First-principles data

When (0001) cleavage through a layer of substitutional Fe on Co sites in hexagonal cobalt (P6_3/mmc) (1 Fe per 4 primitive in-plane unit cells (planar density 4.78 × 10¹⁴ cm⁻²), electrically neutral cell, cleaved between layers initially 1.98 Å apart, Fe on the relaxed fracture surface) is calculated with PBEsol, the work function (of the face with Fe) is 5.15 eV.
When a vacancy on the O sublattice paired with a vacancy on the Hf sublattice in monoclinic hafnium oxide (P2_1/c) (charge -2, on the O site with 3 Hf at 2.04 to 2.14 Å, atom: Hf with 6 O at 1.92 to 2.25 Å, 2.3 Å from the defect) is calculated with r2SCAN, the Bader charge of Hf (ground state) is 2.59 e and the change in the Bader charge of Hf (from the perfect crystal) is -0.06 e.
When gaseous CuCl(NH3) (name: amminechlorocopper) is calculated with ωB97M-V//ωB97X-D3(BJ), the change in the cation's energy on relaxing from the neutral's geometry is -0.07 eV and the change in the anion's energy on relaxing from the neutral's geometry is -0.01 eV.
When an In atom (bonded to 5 O and 1 H; to 5 O without the defect; 2.03 Å from the defect) at interstitial H (charge -1; as H on metal; nearest metals In at 1.8 Å, In at 2.0 Å, In at 2.5 Å, In at 3.3 Å and In at 3.7 Å) in amorphous In2O3 is calculated with r2SCAN (remark: such values missed their lab check, which had only other elements; a learned potential made the glass; usually not the lowest form at this charge), the quadrupole coupling C_Q of ¹¹⁵In is -156 MHz and the field-gradient asymmetry η is 0.50.